Computed values

We ran r2SCAN on Nb2MgPb3O9 [Cm] and found that its mean Bader charge (Pb) is 1.40 e, its mean Bader charge (Mg) is 1.76 e, its mean Bader charge (Nb) is 2.84 e and its mean Bader charge (O) is -1.29 e.
We ran r2SCAN on Ru3W [Pm-3m] and found that its permittivity at 633 nm (ε1) is -7.1 and its permittivity at 633 nm (ε2) is 38.
We ran r2SCAN on Ga3LaCaO7 [Cmm2] and found that its electrons per atom (filled shells, Ga 4p) is 0.8, its band centre from the valence band top (filled shells, Ga 4p) is -2.87 eV, its electrons per atom (filled shells, O 2p) is 5.0 and its band centre from the valence band top (filled shells, O 2p) is -1.69 eV.
When CoMgSiO4 [Pnma] is calculated with HSE06, the sizes of the largest moments within atomic spheres (Co) is 2.63 μB.